SiO<sub>2</sub>(101) (α-cristobalite, OSiMe3: 2.4 nm⁻², OH: 2.4 nm⁻²), O atom (in C5H5F3O2; bonded to H and C; donating an H bond to O) of reacted trifluoroacetylacetone (enol) (turned into C6H8F3O2 (with CH3 from the slab, on Si)), coverage = 0.61/nm2 by r2SCAN ΔSCF on r2SCAN+rVV10 geometries (remark: not checked against measurements; one of several forms of this termination; other products may be lower) -> core-level O 1s binding-energy shift (relative to O bonded to H and C in gaseous Htfac) -1.44 eV, initial-state part of the O 1s shift (relative to O bonded to H and C in gaseous Htfac) -0.99 eV, final-state (screening) part of the O 1s shift (relative to O bonded to H and C in gaseous Htfac) -0.45 eV
gaseous propionic acid (EtCOOH), O atom (bonded to H and C), isolated molecule by CCSD(T) with a fixed core hole on r2SCAN+rVV10 geometries -> core-level O 1s binding-energy shift (relative to O bonded to 2 H in gaseous H2O) 0.21 eV
non-crystalline HfO<sub>2</sub> layer over a non-crystalline InGaZnO<sub>4</sub> underlayer, O atom (bonded to 2 Hf at 1.98 Å with an angle of 169°; 1.0 Å from the defect's centre; 2.4 Å into the amorphous HfO2 from the interface) at an O vacancy (charge 0; 1.9 Å into the amorphous HfO2 from the interface) in a stack by HSE06 ΔSCF (remark: atoms' shifts narrowly missed their lab check; one small model of the interface; includes a wider rearrangement of the stack; atoms move off their sites; the carrier is trapped on other atoms nearby) -> core-level O 1s binding-energy shift (relative to the same atom without the defect) -0.25 eV
amorphous In-Ga-Zn oxide (In:Ga:Zn = 1:1:4), O atom (neighbours Zn at 1.95 Å (which has 4 O), Zn at 2.04 Å (3 O), Zn at 2.05 Å (4 O), In at 2.14 Å (5 O); 2.53 Å from the defect) at an O vacancy holding one H (charge +1; as H on metal; the missing O was bonded to 1 In and 3 Zn; nearest metals Zn at 1.8 Å, Zn at 1.8 Å, Zn at 2.0 Å, In at 2.4 Å and Ga at 3.6 Å) by HSE06 ΔSCF on r2SCAN geometries (remark: not checked against measurements; a learned potential made the glass; without the cell's charged background, about 0.2 eV higher per unit of positive charge) -> core-level O 1s binding-energy shift (relative to its element's mean in the defect-free film) 0.32 eV
hydroxylated (001) surface of anatase TiO<sub>2</sub> with 4.7 terminal OH groups per nm², O atom (in C2H7O3Ti; bonded to H and Ti; accepting an H bond from O, donating an H bond to O) of the adsorbed product of the step O-Ti(OMe)3* + H2O → O-Ti(OH)(OMe)2* + MeOH (earlier: Ti(OMe)4 monomer binds at O-H and loses OMe as MeOH), coverage = 0.78/nm2 by PBEsol ΔSCF on r2SCAN+rVV10 geometries (remark: not checked against measurements; the real surface's full reconstruction is left out; the product may have lower forms) -> core-level O 1s binding-energy shift (relative to O bonded to 2 H in gaseous H2O) -3.20 eV
monoclinic HfO2(001) on amorphous SiO2, O atom (bonded to 1 Si at 1.62 Å and 1 Hf at 2.02 Å with an angle of 149°; 2.5 Å from the defect's centre; 1.3 Å into the amorphous SiO2 from the interface) at an O vacancy with added 2 H (charge +2; 0.9 Å into the monoclinic HfO2 from the interface) in a stack by r2SCAN ΔSCF on HSE06 geometries (remark: atoms' shifts narrowly missed their lab check; one small model of the interface; includes this model's interface dipole) -> core-level O 1s binding-energy shift (relative to the mean line inside the monoclinic HfO2 without the defect) 0.70 eV
non-crystalline Al<sub>2</sub>O<sub>3</sub> layer over a non-crystalline InGaZn<sub>4</sub>O<sub>7</sub> underlayer, O atom (bonded to 1 H at 0.98 Å and 2 Al at 1.80 to 1.86 Å; bonded to the added H; 3.1 Å into the amorphous Al2O3 from the interface) at an O vacancy with added H (charge +3; 3.7 Å into the amorphous Al2O3 from the interface) in a stack by r2SCAN ΔSCF on HSE06 geometries (remark: atoms' shifts narrowly missed their lab check; one small model of the interface; includes a wider rearrangement of the stack; atoms move off their sites; the passivant doesn't stay bonded at the defect; a lower structure may be missing) -> core-level O 1s binding-energy shift (relative to the same atom without the defect) 2.83 eV
adsorbate-free Co(0001), O atom (bonded to 2 O) of intact adsorbed O3, coverage = 1.19/nm2 by PBEsol ΔSCF on r2SCAN+rVV10 geometries (remark: not checked against measurements; at best metastable, as a reacted form is lower) -> core-level O 1s binding-energy shift (relative to O bonded to 2 O in gaseous O3, after adding the adsorbate-free surface's work function) -9.34 eV
m-ZrO<sub>2</sub>, Al<sub>Zr</sub>–Y<sub>Zr</sub> pair, charge -2, atom: O with 1 Al at 1.87 Å, 1 Zr at 2.08 Å and 1 Y at 2.25 Å, 1.9 Å from the defect by r2SCAN ΔSCF (remark: such values missed their lab check) -> core-level O 1s binding-energy shift (relative to the same site in the perfect crystal) -0.82 eV, core-level O 1s binding-energy shift (relative to the mean over O's sites in the perfect crystal) -1.05 eV, initial-state part of the O 1s shift (relative to the same site in the perfect crystal) -1.04 eV, final-state (screening) part of the O 1s shift (relative to the same site in the perfect crystal) 0.22 eV
non-crystalline Ga-Zn oxide of metal composition Ga:Zn = 2:1, O atom (neighbours Ga at 1.86 Å (which has 4 O), Ga at 1.87 Å (4 O), Ga at 1.88 Å (4 O)), defect-free, melt-quenched sample 8 by HSE06 ΔSCF on r2SCAN geometries (remark: not checked against measurements; a learned potential made the glass) -> core-level O 1s binding-energy shift (relative to its element's mean in the defect-free film) 0.77 eV
amorphous In-Ga-Zn-O (In:Ga:Zn = 2:1:3), O atom (neighbours Zn at 1.98 Å (which has 4 O), Zn at 2.00 Å (5 O), Zn at 2.08 Å (4 O), In at 2.18 Å (5 O); 2.71 Å from the defect) at an O vacancy (charge +2; the missing O was bonded to 2 In and 1 Zn; nearest metals Zn at 2.3 Å, In at 2.3 Å, In at 2.8 Å, In at 3.1 Å and In at 3.2 Å) by HSE06 ΔSCF on r2SCAN geometries (remark: not checked against measurements; a learned potential made the glass; without the cell's charged background, about 0.2 eV higher per unit of positive charge) -> core-level O 1s binding-energy shift (relative to its element's mean in the defect-free film) -0.18 eV
hexagonal La<sub>2</sub>O<sub>3</sub>, Si<sub>La</sub>–H<sub>i</sub> pair, charge -2, atom: O with 3 La at 2.28 to 2.33 Å, 3.5 Å from the defect by HSE06 ΔSCF on r2SCAN geometries (remark: such values missed their lab check) -> core-level O 1s binding-energy shift (relative to the same site in the perfect crystal) -0.66 eV, core-level O 1s binding-energy shift (relative to the mean over O's sites in the perfect crystal) -0.53 eV
Al<sub>2</sub>O<sub>3</sub>/Al<sub>0.25</sub>Ga<sub>0.75</sub>N(0001) stack, O atom (bonded to 2 Al at 1.70 to 1.72 Å with an angle of 119°; 2.4 Å from the defect's centre; 5.2 Å into the amorphous Al2O3 from the interface at the Ga face (0001) of Al0.25Ga0.75N) at interstitial H (charge -1; 3.4 Å into the amorphous Al2O3 from the interface at the Ga face (0001) of Al0.25Ga0.75N) in a stack by r2SCAN ΔSCF on HSE06 geometries (remark: atoms' shifts narrowly missed their lab check; one small model of the interface; the glass has partly ordered) -> core-level O 1s binding-energy shift (relative to the same atom without the defect) -0.35 eV
amorphous In-Ga-Zn-O (In:Ga:Zn = 3:1:1), O atom (neighbours Zn at 1.95 Å (which has 4 O), In at 2.11 Å (5 O), In at 2.15 Å (6 O), In at 2.20 Å (6 O); 2.27 Å from the defect) at an O vacancy with one H 3.9 Å away (charge +1; as H on metal; the missing O was bonded to 1 In and 3 Zn; the metals nearest to the vacant site are Zn at 2.0 Å, Zn at 2.1 Å, Zn at 2.4 Å, In at 2.5 Å and In at 3.0 Å) by LAK ΔSCF on r2SCAN geometries (remark: not checked against measurements; a learned potential made the glass; without the cell's charged background, about 0.2 eV higher per unit of positive charge) -> core-level O 1s binding-energy shift (relative to its element's mean in the defect-free film) 0.38 eV
fluorinated monoclinic HfO<sub>2</sub>(-111) surface (18.3 F/nm²), O atom (bonded to 2 O) of intact adsorbed O3, coverage = 0.76/nm2 by r2SCAN ΔSCF on r2SCAN+rVV10 geometries (remark: not checked against measurements; the surface is metastable, as it has a lower form; less sure, as electrons probably drifted into a level that the hole pulls down; functionals disagree widely) -> core-level O 1s binding-energy shift (relative to O bonded to 2 O in gaseous O3) -2.17 eV, final-state (screening) part of the O 1s shift (relative to O bonded to 2 O in gaseous O3) -3.70 eV
orthorhombic Hf<sub>0.5</sub>Zr<sub>0.5</sub>O<sub>2</sub>(100)/amorphous Al<sub>2</sub>O<sub>3</sub> stack, O atom (bonded to 3 Al at 1.77 to 1.85 Å; 2.7 Å from the defect's centre; 2.4 Å into the amorphous Al2O3 from the interface) at an O vacancy (charge -1; spin moment 1 μB; at the interface) in a stack by r2SCAN ΔSCF on HSE06 geometries (remark: atoms' shifts narrowly missed their lab check; one small model of the interface; the alloy is an ordered stand-in; the mean of any spin-split line) -> core-level O 1s binding-energy shift (relative to the same atom without the defect) -0.38 eV
amorphous In-Ga-Zn-O (In:Ga:Zn = 1:3:2), O atom (neighbours Ga at 1.89 Å (which has 4 O), Zn at 1.93 Å (3 O), Ga at 1.96 Å (5 O); 2.99 Å from the defect) at an O vacancy (charge 0; the missing O was bonded to 2 Ga and 1 Zn; nearest metals Ga at 1.5 Å, Ga at 1.6 Å, Zn at 1.9 Å, Ga at 3.5 Å and Zn at 3.5 Å) by r2SCAN ΔSCF (remark: not checked against measurements; a learned potential made the glass) -> core-level O 1s binding-energy shift (relative to its element's mean in the defect-free film) -0.15 eV
SiO<sub>2</sub> on strained Si<sub>0.75</sub>Ge<sub>0.25</sub>(110) lattice-matched in plane to Si, O atom (bonded to 2 Si at 1.59 to 1.72 Å with an angle of 133°; 2.3 Å from the defect's centre; 1.2 Å into the amorphous SiO2 from the interface) at interstitial H (charge -1; 0.1 Å into the Si0.75Ge0.25 from the interface) in a stack by PBEsol ΔSCF on HSE06 geometries (remark: atoms' shifts narrowly missed their lab check; one small model of the interface) -> core-level O 1s binding-energy shift (relative to the mean line inside the amorphous SiO2 without the defect) -2.16 eV, initial-state part of the O 1s shift (relative to the mean line inside the amorphous SiO2 without the defect) -1.07 eV, final-state (screening) part of the O 1s shift (relative to the mean line inside the amorphous SiO2 without the defect) -1.09 eV
adsorbate-free W(110), O atom (bonded to C, and to W of the surface; one of 2 alike) of intact adsorbed tricarbonyl(1,3-cyclohexadiene)ruthenium, coverage = 0.88/nm2 by RPBE ΔSCF on r2SCAN+rVV10 geometries (remark: not checked against measurements; partly dissociated, with a bond stretched by over 18%) -> core-level O 1s binding-energy shift (relative to O bonded to C in gaseous Ru(chd)(CO)3, after adding the adsorbate-free surface's work function) -3.53 eV
amorphous In-Zn oxide (In:Zn = 1:2), O atom (of a hydroxyl; neighbours Zn at 2.02 Å (which has 4 O), In at 2.15 Å (6 O), In at 2.26 Å (6 O); H at 1.003 Å; 1.0 Å from the defect) at interstitial H (charge +1; as a hydroxyl; nearest metals Zn at 2.2 Å, Zn at 2.5 Å, In at 2.6 Å, In at 2.6 Å and In at 2.8 Å) by r2SCAN ΔSCF (remark: a learned potential made the glass; without the cell's charged background, about 0.2 eV higher per unit of positive charge) -> core-level O 1s binding-energy shift (relative to its element's mean in the defect-free film) 1.21 eV
SiO2 on Si0.5Ge0.5(001) strained to Si, O atom (bonded to 2 Si at 1.64 to 1.65 Å with an angle of 157°; 2.6 Å from the defect's centre; 2.2 Å into the amorphous SiO2 from the interface) at an O vacancy (charge 0; 3.0 Å into the amorphous SiO2 from the interface) in a stack by r2SCAN ΔSCF on HSE06 geometries (remark: atoms' shifts narrowly missed their lab check; one small model of the interface; the alloy is an ordered stand-in) -> core-level O 1s binding-energy shift (relative to the mean line inside the amorphous SiO2 without the defect) -0.43 eV
amorphous In-Ga-Zn-O (In:Ga:Zn = 1:1:2), O atom (neighbours Ga at 1.93 Å (which has 3 O), Zn at 1.96 Å (4 O), In at 2.13 Å (5 O), Zn at 2.25 Å (5 O); 3.06 Å from the defect) at an O vacancy (charge 0; the missing O was bonded to 2 Ga and 1 Zn; nearest metals Ga at 1.5 Å, Ga at 1.7 Å, Zn at 2.0 Å, Zn at 3.5 Å and Ga at 3.6 Å) by r2SCAN ΔSCF (remark: not checked against measurements; a learned potential made the glass) -> core-level O 1s binding-energy shift (relative to its element's mean in the defect-free film) -0.17 eV
HfO<sub>2</sub>/SiO<sub>2</sub> gate stack on Si(001), O atom (bonded to 1 Si at 1.60 Å and 1 Hf at 2.04 Å with an angle of 124°; 2.7 Å from the defect's centre; 0.5 Å into the amorphous SiO2 from the SiO2/HfO2 interface nearest the channel's upper face) at interstitial O (charge -2; 3.1 Å into the amorphous SiO2 from the SiO2/HfO2 interface nearest the channel's upper face) in a stack by PBEsol ΔSCF on HSE06 geometries (remark: atoms' shifts narrowly missed their lab check; one small model of the interface; includes a wider rearrangement of the stack; atoms move off their sites) -> core-level O 1s binding-energy shift (relative to the same atom without the defect) -1.89 eV, initial-state part of the O 1s shift (relative to the same atom without the defect) -1.20 eV, final-state (screening) part of the O 1s shift (relative to the same atom without the defect) -0.69 eV
amorphous SiO2 between Ru(0001) electrodes with 1.1 more O per nm², O atom (bonded to 1 Si at 1.60 Å and 1 Ti at 1.85 Å with an angle of 140°; bonded to the added Ti; 3.4 Å into the amorphous SiO2 from the electrode's outer plane) at Ti on Si's site (2.6 Å into the amorphous SiO2 from the electrode's outer plane) in a stack by LAK ΔSCF on r2SCAN geometries (remark: atoms' shifts narrowly missed their lab check; one small model of the interface; the shift's zero is unsure by a few tenths of an eV) -> core-level O 1s binding-energy shift (relative to the mean line 3 to 5.5 Å from the metal in the amorphous SiO2 without the defect) -1.48 eV